First-principles data

| Formula | Case | Functional | Remark | Result |
|---|---|---|---|---|
| single Al atom on free-standing monolayer 1H-WS$_2$ with a single W vacancy | where it lands, in a periodic sheet of 80 atoms | HSE06+rVV10 on r2SCAN+rVV10 geometries | the spin state depends on the k-mesh | E$_{HOMO}$ − E$_{vac}$ (atom side) -6.01 eV; E$_{LUMO}$ − E$_{vac}$ (atom side) -5.07 eV |
| single Pd atom on free-standing monolayer 1H-WSe$_2$ with one Se of the top layer substituted by O | where it lands from above, in a periodic sheet of 81 atoms | HSE06+rVV10 on r2SCAN+rVV10 geometries | - | E$_{HOMO}$ − E$_{vac}$ (atom side) -5.47 eV; E$_{LUMO}$ − E$_{vac}$ (atom side) -3.48 eV |
| single Cs atom on freestanding pristine monolayer 1H-MoS$_2$ | where it lands, in a periodic sheet of 81 atoms | r2SCAN+rVV10 | the spin state depends on the k-mesh | E$_{HOMO}$ − E$_{vac}$ (atom side) -3.18 eV; E$_{LUMO}$ − E$_{vac}$ (atom side) -3.11 eV |
| single Sb adatom on a free-standing pristine 1T-HfS$_2$ monolayer | where it lands, in a periodic sheet of 48 atoms | HSE06+rVV10 on r2SCAN+rVV10 geometries | - | E$_{HOMO}$ − E$_{vac}$ (atom side) -5.84 eV; E$_{LUMO}$ − E$_{vac}$ (atom side) -4.65 eV |
| one W atom on free-standing monolayer 1T-HfSe2 with one Se vacancy in the upper face | where it lands from above, in a periodic sheet of 47 atoms | HSE06+rVV10 on r2SCAN+rVV10 geometries | - | E$_{HOMO}$ − E$_{vac}$ (atom side) -5.52 eV; E$_{LUMO}$ − E$_{vac}$ (atom side) -4.52 eV |
| one Ni atom on free-standing pristine monolayer 1T-HfS2 | where it lands, in a periodic sheet of 48 atoms | r2SCAN+rVV10 | - | E$_{HOMO}$ − E$_{vac}$ (atom side) -6.09 eV; E$_{LUMO}$ − E$_{vac}$ (atom side) -4.99 eV |
| Nb adatom on free-standing 1L 1H-WS$_2$ with a V_W + 3V_S defect complex of adjacent sites, cut from the upper face | where it lands from above, in a periodic sheet of 77 atoms | r2SCAN+rVV10 | - | E$_{HOMO}$ − E$_{vac}$ (atom side) -5.45 eV; E$_{LUMO}$ − E$_{vac}$ (atom side) -5.12 eV |
| free-standing monolayer h-BN with a Stone-Wales defect | in a periodic sheet of 72 atoms | HSE06+rVV10 on r2SCAN+rVV10 geometries | - | highest filled level relative to the vacuum (upper face) -6.22 eV; lowest empty level relative to the vacuum (upper face) -1.52 eV |
| isolated Rh atom on defective free-standing ML GaS (one V_S, upper face) | where it lands from above, in a periodic sheet of 63 atoms | r2SCAN+rVV10 | - | E$_{HOMO}$ − E$_{vac}$ (atom side) -6.15 eV; E$_{LUMO}$ − E$_{vac}$ (atom side) -5.60 eV |
| lone palladium (Pd) atom on free-standing pristine monolayer h-BN, lattice stretched 6% in both in-plane directions | where it lands, in a periodic sheet of 72 atoms | HSE06+rVV10 on r2SCAN+rVV10 geometries | - | E$_{HOMO}$ − E$_{vac}$ (atom side) -5.60 eV; E$_{LUMO}$ − E$_{vac}$ (atom side) -2.25 eV |
| one Au atom on free-standing monolayer h-BN with a six-atom hole (one ring) | where it lands, in a periodic sheet of 66 atoms | HSE06+rVV10 on r2SCAN+rVV10 geometries | - | E$_{HOMO}$ − E$_{vac}$ (atom side) -4.33 eV; E$_{LUMO}$ − E$_{vac}$ (atom side) -2.91 eV |
| free-standing monolayer 1T-ZrS2 with one S vacancy in the upper face | in a periodic sheet of 47 atoms | HSE06+rVV10 on r2SCAN+rVV10 geometries | - | highest filled level relative to the vacuum (upper face) -5.33 eV; lowest empty level relative to the vacuum (upper face) -5.00 eV |
| free-standing pristine monolayer GaSe | - | HSE06+rVV10 on r2SCAN+rVV10 geometries | - | HOMO level (vacuum level = 0) -6.45 eV; lowest unoccupied level relative to vacuum -3.37 eV |
| one Y atom on suspended single-layer 1H-WS$_2$ with two adjacent S2 double vacancies, each an empty column | where it lands, in a periodic sheet of 77 atoms | r2SCAN+rVV10 | - | E$_{HOMO}$ − E$_{vac}$ (atom side) -4.66 eV; E$_{LUMO}$ − E$_{vac}$ (atom side) -4.25 eV |
| one Ni atom on free-standing monolayer 1H-MoSe2 with one Se vacancy in the upper face | where it lands from above, in a periodic sheet of 80 atoms | r2SCAN+rVV10 | - | E$_{HOMO}$ − E$_{vac}$ (atom side) -5.46 eV; E$_{LUMO}$ − E$_{vac}$ (atom side) -4.29 eV |
| single In atom on free-standing monolayer 1H-WSe$_2$ with a single W vacancy | where it lands from above, in a periodic sheet of 80 atoms | HSE06+rVV10 on r2SCAN+rVV10 geometries | - | E$_{HOMO}$ − E$_{vac}$ (atom side) -5.09 eV; E$_{LUMO}$ − E$_{vac}$ (atom side) -4.37 eV |
| one Bi atom on free-standing monolayer 1H-MoS2 with Re in place of one Mo | where it lands, in a periodic sheet of 81 atoms | HSE06+rVV10 on r2SCAN+rVV10 geometries | the spin state depends on the k-mesh | E$_{HOMO}$ − E$_{vac}$ (atom side) -4.66 eV; E$_{LUMO}$ − E$_{vac}$ (atom side) -4.20 eV |
| single In atom on freestanding 1H-phase MoTe$_2$ monolayer with two Te vacancies on opposite faces at nearest sites | where it lands, in a periodic sheet of 61 atoms | HSE06+rVV10 on r2SCAN+rVV10 geometries | - | E$_{HOMO}$ − E$_{vac}$ (atom side) -5.05 eV; E$_{LUMO}$ − E$_{vac}$ (atom side) -3.99 eV |
| Cr single atom + V_S(top) + V_S(bottom), nearest pair, in free-standing 1T-SnS$_2$ monolayer | where it lands, in a periodic sheet of 46 atoms | HSE06+rVV10 on r2SCAN+rVV10 geometries | the spin state depends on the k-mesh | E$_{HOMO}$ − E$_{vac}$ (atom side) -5.96 eV; E$_{LUMO}$ − E$_{vac}$ (atom side) -5.09 eV |
| single Zn atom on freestanding pristine monolayer 1H-MoTe$_2$ | where it lands, in a periodic sheet of 63 atoms | r2SCAN+rVV10 | - | E$_{HOMO}$ − E$_{vac}$ (atom side) -5.12 eV; E$_{LUMO}$ − E$_{vac}$ (atom side) -3.94 eV |
| one Ag atom on free-standing monolayer 1H-MoS2 with one Mo vacancy | where it lands, in a periodic sheet of 80 atoms | r2SCAN+rVV10 | - | E$_{HOMO}$ − E$_{vac}$ (atom side) -5.63 eV; E$_{LUMO}$ − E$_{vac}$ (atom side) -5.21 eV |
| single Li atom on suspended 1H-MoS$_2$ monolayer with three S-column vacancies surrounding a single ring | where it lands, in a periodic sheet of 75 atoms | r2SCAN+rVV10 | - | E$_{HOMO}$ − E$_{vac}$ (atom side) -5.44 eV; E$_{LUMO}$ − E$_{vac}$ (atom side) -5.02 eV |
| one Cu adatom on free-standing monolayer 1H-MoS$_2$ with two S vacancies, one per face at the closest possible separation, under 6% biaxial tensile strain | where it lands, in a periodic sheet of 79 atoms | r2SCAN+rVV10 | - | E$_{HOMO}$ − E$_{vac}$ (atom side) -5.69 eV; E$_{LUMO}$ − E$_{vac}$ (atom side) -5.31 eV |
| one W atom on free-standing monolayer 1H-WSe2 with a vacancy of one W and all its six Se neighbours | where it lands, in a periodic sheet of 74 atoms | HSE06+rVV10 on r2SCAN+rVV10 geometries | - | E$_{HOMO}$ − E$_{vac}$ (atom side) -5.44 eV; E$_{LUMO}$ − E$_{vac}$ (atom side) -4.36 eV |